Calculated properties

[r2SCAN meta-GGA] amorphous In-Ga-Zn oxide (In:Ga:Zn = 4:2:3), O atom (bonded to 1 In, 1 Ga and 1 Zn; 2.64 Å from the defect) at interstitial H (charge -1; as a hydroxyl; nearest metals Ga at 2.2 Å, Zn at 2.2 Å, Ga at 2.5 Å, Zn at 2.6 Å and In at 3.1 Å) (remark: such values missed their lab check; a learned potential made the glass; metals trap two of the electrons, and in HSE06 such forms are almost never as stable as charge +1; includes a lasting rearrangement of the glass): electric quadrupole coupling constant C_Q of the O-17 nucleus = 4.45 MHz, asymmetry parameter of the nuclear quadrupole interaction = 0.50
[HSE06 on r2SCAN geometries] amorphous Ga-Zn oxide (Ga:Zn = 1:1), O atom (bonded to 3 Ga; 2.33 Å from the defect) at interstitial H (charge +1; as a hydroxyl; nearest metals Ga at 2.4 Å, Ga at 2.4 Å, Ga at 2.9 Å, Ga at 3.1 Å and Ga at 3.7 Å) (remark: such values missed their lab check; a learned potential made the glass): electric quadrupole coupling constant C_Q of the O-17 nucleus = 5.16 MHz
[r2SCAN with semicore states] a-InGaZnO₄ (low density, 5.24 g/cc), O atom (bonded to 2 In and 1 Ga at 1.86 to 2.16 Å), undefected host, quenched structure no. 6 (remark: such values missed their lab check; a learned potential made the glass): electric quadrupole coupling constant C_Q of the O-17 nucleus = 4.26 MHz
[HSE06 on r2SCAN geometries] amorphous In-Ga-Zn oxide (In:Ga:Zn = 1:3:2), O atom (neighbours Ga at 1.83 Å (which has 4 O), Ga at 1.87 Å (4 O), Zn at 1.95 Å (3 O); 3.08 Å from the defect) at interstitial H (charge -1; as H on metal; nearest metals Zn at 1.7 Å, Zn at 1.7 Å, Ga at 2.8 Å, Ga at 3.0 Å and Ga at 3.4 Å) (remark: such values missed their lab check; a learned potential made the glass; usually not the lowest form at this charge; the sign means little, as η is near 1): electric quadrupole coupling constant C_Q of the O-17 nucleus = 5.67 MHz, asymmetry parameter of the nuclear quadrupole interaction = 0.94
[LAK on r2SCAN geometries] amorphous In-Ga mixed oxide with a molar In-to-Ga ratio of 1:1, O atom (bonded to 1 In and 2 Ga at 1.78 to 2.05 Å), undefected host, quenched structure no. 1 (remark: such values missed their lab check; a learned potential made the glass): electric quadrupole coupling constant C_Q of the O-17 nucleus = -4.11 MHz
[r2SCAN meta-GGA] amorphous In-Zn mixed oxide with a molar In-to-Zn ratio of 5:1, O atom (bonded to 4 In at 2.10 to 2.42 Å), undefected host, quenched structure no. 1 (remark: such values missed their lab check; a learned potential made the glass): electric quadrupole coupling constant C_Q of the O-17 nucleus = 2.99 MHz, asymmetry parameter of the nuclear quadrupole interaction = 0.34
[r2SCAN meta-GGA] amorphous In-Zn mixed oxide with a molar In-to-Zn ratio of 2:1, O atom (bonded to 3 In; 3.81 Å from the defect) at an O vacancy (charge +2; the missing O was bonded to 3 In; nearest metals In at 2.2 Å, In at 2.4 Å, In at 2.6 Å, In at 3.2 Å and Zn at 3.3 Å) (remark: such values missed their lab check; a learned potential made the glass): electric quadrupole coupling constant C_Q of the O-17 nucleus = 5.32 MHz, asymmetry parameter of the nuclear quadrupole interaction = 0.29
[r2SCAN meta-GGA] In-Ga-Zn oxide (amorphous, 10:1:1 metal atomic ratio), O atom (bonded to 2 In and 1 Ga; 2.82 Å from the defect) at an O vacancy holding one H (charge +1; as H on metal; the missing O was bonded to 3 In; nearest metals In at 1.9 Å, In at 2.2 Å, In at 2.8 Å, In at 3.3 Å and In at 3.6 Å) (remark: such values missed their lab check; a learned potential made the glass): electric quadrupole coupling constant C_Q of the O-17 nucleus = 5.14 MHz, asymmetry parameter of the nuclear quadrupole interaction = 0.44
[HSE06 on r2SCAN geometries] am-In₂O₃, O atom (bonded to 4 In; 3.16 Å from the defect) at an O vacancy holding one H (charge +1; as H on metal; the missing O was bonded to 3 In; nearest metals In at 1.9 Å, In at 2.0 Å, In at 2.9 Å, In at 3.6 Å and In at 3.7 Å) (remark: such values missed their lab check; a learned potential made the glass; the sign means little, as η is near 1): electric quadrupole coupling constant C_Q of the O-17 nucleus = -2.99 MHz
[LAK on r2SCAN geometries] In-Ga-Zn oxide (amorphous, 3:1:1 metal atomic ratio), O atom (bonded to 3 In; to 3 In and 1 Ga without the defect; 1.75 Å from the defect) at interstitial H (charge -1; as a hydroxyl; nearest metals Ga at 2.5 Å, In at 2.7 Å, In at 3.0 Å, In at 3.0 Å and In at 3.3 Å) (remark: such values missed their lab check; a learned potential made the glass; it may ionize in a larger cell; metals trap two of the electrons, and in HSE06 such forms are almost never as stable as charge +1; includes a lasting rearrangement of the glass): electric quadrupole coupling constant C_Q of the O-17 nucleus = 3.14 MHz
[r2SCAN meta-GGA] In-Ga-Zn oxide (amorphous, 5:1:3 metal atomic ratio), O atom (bonded to 3 In and 1 Ga at 1.88 to 2.41 Å), undefected host, quenched structure no. 1 (remark: such values missed their lab check; a learned potential made the glass): electric quadrupole coupling constant C_Q of the O-17 nucleus = 3.51 MHz, asymmetry parameter of the nuclear quadrupole interaction = 0.66
[HSE06 on r2SCAN geometries] amorphous Ga-Zn mixed oxide with a molar Ga-to-Zn ratio of 1:2, O atom (bonded to 1 Ga and 2 Zn; to 1 Ga and 3 Zn without the defect; 3.16 Å from the defect) at interstitial H (charge -1; as a hydroxyl; nearest metals Ga at 2.3 Å, Zn at 2.3 Å, Zn at 2.4 Å, Zn at 2.6 Å and Zn at 2.7 Å) (remark: such values missed their lab check; a learned potential made the glass; metals trap two of the electrons, and in HSE06 such forms are almost never as stable as charge +1; includes a lasting rearrangement of the glass): electric quadrupole coupling constant C_Q of the O-17 nucleus = 5.54 MHz
[r2SCAN meta-GGA] amorphous In-Ga-Zn oxide (In:Ga:Zn = 3:1:2), O atom (bonded to 4 In at 2.10 to 2.55 Å), defect-free, quenched sample 4 (remark: such values missed their lab check; a learned potential made the glass): electric quadrupole coupling constant C_Q of the O-17 nucleus = 3.10 MHz, asymmetry parameter of the nuclear quadrupole interaction = 0.15
[LAK on r2SCAN geometries] In-Ga-Zn oxide (amorphous, 1:1:2 metal atomic ratio), O atom (bonded to 2 In, 1 Ga and 1 Zn at 1.89 to 2.36 Å), undefected host, quenched structure no. 1 (remark: such values missed their lab check; a learned potential made the glass): electric quadrupole coupling constant C_Q of the O-17 nucleus = 3.69 MHz
[LAK on r2SCAN geometries] In-Ga-Zn oxide (amorphous, 1:3:6 metal atomic ratio), O atom (neighbours Ga at 1.91 Å (which has 3 O), Ga at 1.94 Å (4 O), Zn at 2.02 Å (4 O), Zn at 2.04 Å (5 O); 2.7 Å from the defect) at interstitial H (charge -1; as H on metal; nearest metals Ga at 1.6 Å, In at 2.4 Å, Zn at 2.9 Å, Ga at 2.9 Å and Ga at 3.0 Å) (remark: such values missed their lab check; a learned potential made the glass; usually not the lowest form at this charge): electric quadrupole coupling constant C_Q of the O-17 nucleus = -2.22 MHz, asymmetry parameter of the nuclear quadrupole interaction = 0.27
[HSE06 on r2SCAN geometries] In-Ga-Zn oxide (amorphous, 5:1:6 metal atomic ratio), O atom (bonded to 2 In, 1 Ga and 1 Zn; 2.70 Å from the defect) at an O vacancy holding two H (charge 0; as two H on metals; the missing O was bonded to 3 In; nearest metals In at 2.0 Å, In at 2.4 Å, In at 2.5 Å, In at 2.6 Å and In at 3.1 Å) (remark: such values missed their lab check; a learned potential made the glass; includes a lasting rearrangement of the glass): electric quadrupole coupling constant C_Q of the O-17 nucleus = -2.86 MHz
[HSE06 on r2SCAN geometries] amorphous Ga-Zn oxide (Ga:Zn = 2:1), O atom (bonded to 2 Ga and 1 Zn; 2.94 Å from the defect) at an O vacancy holding one H (charge +1; as H on metal; the missing O was bonded to 2 Ga and 1 Zn; nearest metals Ga at 1.8 Å, Zn at 2.0 Å, Ga at 2.5 Å, Zn at 3.1 Å and Ga at 3.3 Å) (remark: such values missed their lab check; a learned potential made the glass): electric quadrupole coupling constant C_Q of the O-17 nucleus = 6.19 MHz
[HSE06 on r2SCAN geometries] In-Ga-Zn oxide (amorphous, 2:2:1 metal atomic ratio), O atom (bonded to 1 In and 2 Ga; 2.52 Å from the defect) at interstitial H (charge +1; as a hydroxyl; nearest metals Ga at 2.4 Å, Zn at 2.6 Å, In at 2.7 Å, Ga at 2.8 Å and In at 2.9 Å) (remark: such values missed their lab check; a learned potential made the glass; the sign means little, as η is near 1): electric quadrupole coupling constant C_Q of the O-17 nucleus = 4.86 MHz
[LAK on r2SCAN geometries] In-Ga-Zn oxide (amorphous, 1:2:1 metal atomic ratio), O atom (bonded to 1 In and 2 Ga; 3.08 Å from the defect) at an O vacancy holding two H (charge 0; as two H on metals; the missing O was bonded to 1 In, 2 Ga and 1 Zn; nearest metals Zn at 1.9 Å, Ga at 2.0 Å, In at 2.2 Å, Ga at 3.0 Å and Ga at 3.2 Å) (remark: such values missed their lab check; a learned potential made the glass; includes a lasting rearrangement of the glass): electric quadrupole coupling constant C_Q of the O-17 nucleus = 5.38 MHz
[LAK on r2SCAN geometries] amorphous In-Zn mixed oxide with a molar In-to-Zn ratio of 1:5, O atom (bonded to 1 In and 3 Zn at 1.99 to 2.12 Å), undefected host, quenched structure no. 1 (remark: such values missed their lab check; a learned potential made the glass): electric quadrupole coupling constant C_Q of the O-17 nucleus = -3.49 MHz
[HSE06 on r2SCAN geometries] am-Ga₂O₃, O atom (bonded to 3 Ga; 2.66 Å from the defect) at interstitial H (charge -1; as H on metal; nearest metals Ga at 1.5 Å, Ga at 2.9 Å, Ga at 2.9 Å, Ga at 3.0 Å and Ga at 3.0 Å) (remark: such values missed their lab check; a learned potential made the glass; usually not the lowest form at this charge; includes a lasting rearrangement of the glass): electric quadrupole coupling constant C_Q of the O-17 nucleus = -5.32 MHz
[HSE06 on r2SCAN geometries] In-Ga-Zn oxide (amorphous, 2:3:1 metal atomic ratio), O atom (bonded to 2 In and 1 Ga at 1.82 to 2.10 Å), undefected host, quenched structure no. 1 (remark: such values missed their lab check; a learned potential made the glass): electric quadrupole coupling constant C_Q of the O-17 nucleus = 5.67 MHz
[HSE06 on r2SCAN geometries] amorphous In-Zn mixed oxide with a molar In-to-Zn ratio of 1:1, O atom (bonded to 2 In and 2 Zn; to 2 In and 3 Zn without the defect; 2.45 Å from the defect) at interstitial H (charge -1; as H on metal; nearest metals Zn at 1.7 Å, In at 1.8 Å, Zn at 2.5 Å, In at 2.8 Å and Zn at 3.3 Å) (remark: such values missed their lab check; a learned potential made the glass; usually not the lowest form at this charge): electric quadrupole coupling constant C_Q of the O-17 nucleus = -3.60 MHz
[HSE06 on r2SCAN geometries] In-Ga-Zn oxide (amorphous, 2:1:1 metal atomic ratio), O atom (bonded to 1 In, 1 Ga and 1 Zn at 1.87 to 2.13 Å), undefected host, quenched structure no. 1 (remark: such values missed their lab check; a learned potential made the glass): electric quadrupole coupling constant C_Q of the O-17 nucleus = 5.07 MHz
[LAK on r2SCAN geometries] amorphous Ga-Zn mixed oxide with a molar Ga-to-Zn ratio of 1:5, O atom (bonded to 1 Ga and 2 Zn; 3.13 Å from the defect) at an O vacancy (charge +2; the missing O was bonded to 1 Ga and 2 Zn; nearest metals Zn at 2.3 Å, Zn at 2.6 Å, Zn at 2.7 Å, Zn at 2.7 Å and Ga at 3.1 Å) (remark: such values missed their lab check; a learned potential made the glass; includes a lasting rearrangement of the glass): electric quadrupole coupling constant C_Q of the O-17 nucleus = 4.40 MHz
[LAK on r2SCAN geometries] In-Ga-Zn oxide (amorphous, 3:2:1 metal atomic ratio), O atom (bonded to 2 In, 1 Ga and 1 Zn; 2.51 Å from the defect) at interstitial H (charge +1; as a hydroxyl; nearest metals In at 2.6 Å, Ga at 2.6 Å, In at 2.8 Å, In at 3.1 Å and In at 3.1 Å) (remark: such values missed their lab check; a learned potential made the glass; includes a lasting rearrangement of the glass): electric quadrupole coupling constant C_Q of the O-17 nucleus = 4.47 MHz
[r2SCAN meta-GGA] amorphous In-Ga mixed oxide with a molar In-to-Ga ratio of 3:1, O atom (bonded to 4 In at 2.06 to 2.33 Å), undefected host, quenched structure no. 2 (remark: such values missed their lab check; a learned potential made the glass): electric quadrupole coupling constant C_Q of the O-17 nucleus = -2.90 MHz, asymmetry parameter of the nuclear quadrupole interaction = 0.29
[r2SCAN with semicore states] In-Ga-Zn oxide (amorphous, 2:1:2 metal atomic ratio), O atom (bonded to 2 In and 2 Zn at 1.96 to 2.17 Å), undefected host, quenched structure no. 1 (remark: such values missed their lab check; a learned potential made the glass): electric quadrupole coupling constant C_Q of the O-17 nucleus = 1.90 MHz